gaseous XeF2⁺, doublet, cation of: xenon difluoride by ωB97X-D3(BJ) -> harmonic wavenumber (mode 1 of 3 in ascending order) 177 cm-1, harmonic wavenumber (mode 2 of 3 in ascending order) 540 cm-1, harmonic wavenumber (mode 3 of 3 in ascending order) 582 cm-1
AlH(iPr-amd) adsorbed on Cu(111), iPr-amd: N,N'-diisopropylacetamidinate by r²SCAN+rVV10//rev-vdW-DF2 (remark: the same calculation in rev-vdW-DF2 missed its lab check) -> formation energy (against Al(s), CH4(g), NH3(g) and H2(g)) 4.85 eV
Si(001)-(2×1)-H surface with the in-plane lattice strained +1.5% from its unstrained value, reaction Ge2H6(g) + H* → GeH3* + GeH4(g) (exchange with a surface group; the molecule's Ge atom gives one of its own H atoms to the leaving group, and takes the surface's) at a surface Si atom, A = 2.44 nm² per surface cell by RPBE//r²SCAN+rVV10 (remark: not checked against measurements) -> adsorption energy before reaction (negative if bound) 0.36 eV, reaction energy (from the separated reactants to the separated products) 0.03 eV, reaction energy (from the separated reactants to the adsorbed products, before desorption) 0.21 eV, desorption energy of the gaseous product -0.18 eV
one Cs atom on a perfect, vacancy-free 1H-WSe₂ ML sheet (freestanding) by RPBE on r²SCAN+rVV10 geometries (remark: not checked against measurements) -> barrier to pass through the sheet from where it lands 11.78 eV
third transition state in the aqueous cleavage of the Sn-O bond of Sn(CH3)(OH)2-OSn(OH)2CH3 (a cluster model of a tin-oxo resist) by oxalic acid, 3 further explicit waters, etchant at 1 mol/L, a path on which the metal first binds the new group; at this point: 2 H transfers by ωB97M-V/SMD//B3LYP-D4 -> Sn-O Wiberg bond order (bond to the leaving group) 0.51, intrinsic atomic orbital charge on the central Sn 1.84 e, intrinsic atomic orbital charge on the leaving O -0.98 e
anatase TiO₂:Sr,H (1 Sr replacing Ti, 2 interstitial H, 8-formula-unit cell), lowest in energy of the arrangements tried, cell shape and volume relaxed, space group P2 by HSE06 on r²SCAN+rVV10 geometries (remark: not checked against measurements) -> theoretical band gap 3.68 eV
Ce-doped tetragonal ZrO₂ (P42/nmc) with 6.25% of the cation sites substituted, on a (111) polar-phase template at +3% epitaxial strain, in its own energetically favored orientation, one Zr₃₀Ce₂O₆₄ quasirandom configuration by HSE06 on r²SCAN+rVV10 geometries (remark: not checked against measurements; the tetragonal cell is distorted, and is tetragonal only on average) -> theoretical band gap (counting any defect levels) 3.96 eV
the reaction Ir(cyclo[CCHCHCHCH])(C2H4)2* → Ir(C2H4)2* + cyclo[CCHCHCHCH]* on Si-terminated IrSi(011) (axes b < a < c) by harmonic transition-state theory on rev-vdW-DF2 (remark: this method missed its lab check on barriers) -> log10 of the forward rate constant in s⁻¹ (200 °C) 3.1, log10 of the forward rate constant in s⁻¹ (300 °C) 4.9, log10 of the forward rate constant in s⁻¹ (400 °C) 6.1, log10 of the backward rate constant in s⁻¹ (300 °C, per site at unit coverages) 2.3